{"formula": "the reaction cyclo[CCH2CH2CHCHCH2CH2CH]* + O* → cyclo[CCCH2CH2CHCHCH2CH2]* + OH* on Ir(100)", "xc": "rev-vdW-DF2", "remark": "this method missed its lab check", "reaction barrier referenced to the separately adsorbed reactants [eV]": 0.31}